First-principles data

With r2SCAN meta-GGA, we obtain for a (001)-oriented surface of tetragonal Nb2Te (niobium telluride) (P4/nmm, no. 129) a specific surface energy of 0.08 J/m^2. In experiments on HfSi2 (Cmcm), the work function is 4.51 eV (298 K). With GGA-PBEsol, we obtain for the (021) surface of C49 HfSi2 (Cmcm) a work function φ of 4.77 eV. Calculations on orthorhombic Ta7Mo intermetallic (Cmmm, no. 65) with r²SCAN+rVV10 yield an Ep,mid/Ep,max of the three principal plasma energies of 0.97, a solar absorptance of a flat surface of 34 %, a daylight transmittance at a film thickness of 10 nm of 33 %, a quasi-static Q_LSPR (−ε1/ε2) at 1064 nm of 2.63, a reflectance at 1064 nm of 90 % and a reflectance contrast between polarisations at 1064 nm of 2 points. With r2SCAN meta-GGA, we obtain for triclinic CeHf3O8 (cerium hafnium oxide) (P1, no. 1) a κph,a (300 K, r2SCAN BTE) of 5.00 W m⁻¹ K⁻¹, a κL along b at room temperature (r2SCAN, phonon BTE) of 5.28 W m⁻¹ K⁻¹, a lattice thermal conductivity κL in the c direction at room temperature from the phonon BTE with the r2SCAN functional of 4.85 W m⁻¹ K⁻¹, a phonon mean free path at 50% cumulative lattice thermal conductivity at room temperature (BTE, r2SCAN) of 27.3 nm, an isotopically pure average lattice thermal conductivity at room temperature (r2SCAN, BTE) of 5.06 W m⁻¹ K⁻¹ and a proportion of heat-carrying phonon scattering due to four-phonon interactions in an r2SCAN BTE calculation at room temperature of 5.4 %. With Boltzmann equation in the hybrid HSE06, with Rb's mass set to 7, we obtain for orthorhombic RbErZnSe3 (rubidium erbium zinc selenide) (Cmcm, no. 63) (temperature: 300, mass of: Rb, mass: 7.0) a relative coherence contribution to the lattice thermal conductivity at room temperature (BTE, HSE06, mass of one element modified) of 5.41 %, a relative contribution of four-phonon processes to the scattering of heat-carrying modes at room temperature, from the HSE06 Boltzmann transport equation with the atomic mass of one element modified of 12.2 %, a 50% heat accumulation mean free path Λ50 at room temperature from the Boltzmann transport equation (HSE06, mass substitution on one element) of 24.3 nm, a HSE06 phonon BTE thermal conductivity in the a direction at room temperature with a modified mass for one atomic species of 3.35 W m⁻¹ K⁻¹, a κL along b at room temperature (BTE, HSE06, one element's mass modified) of 0.46 W m⁻¹ K⁻¹ and a HSE06 phonon thermal conductivity in the c direction at room temperature from the Boltzmann transport equation with the mass of one atomic species changed of 2.32 W m⁻¹ K⁻¹. Calculations on a (001)-oriented surface of monoclinic Sc5Ga3 intermetallic (C2/m, no. 12) with r2SCAN meta-GGA yield a specific surface energy of 1.31 J/m^2. Calculations on orthorhombic NdFe5Ga7 intermetallic (Imm2, no. 44) with r²SCAN+DMFT at 600 K with a fixed double counting yield a relative change in resistivity for a tenfold reduction in the assumed scattering rate of 6 %, a thermoelectric power factor S²σ of the paramagnetic phase at 600 K from DMFT of 0.4 μW/(cm K²) and a paramagnetic DMFT electronic thermal conductivity at 600 K of 9.4 W m⁻¹ K⁻¹. Calculations on monoclinic Ni2Co(PO4)2 (P2_1, no. 4) with r²SCAN+U, with HSE06's ε∞ yield a maximum thickness-mode coupling k_t² for longitudinal bulk acoustic waves of 0.1 %, a maximum longitudinal piezoelectric voltage coefficient of 8.0 mV m/N, a highest thin-film figure of merit for energy harvesting (e31,f²/ε) of 0.8 GPa and a maximum thickness-shear mode (TSM) coupling k² of 0.2 %.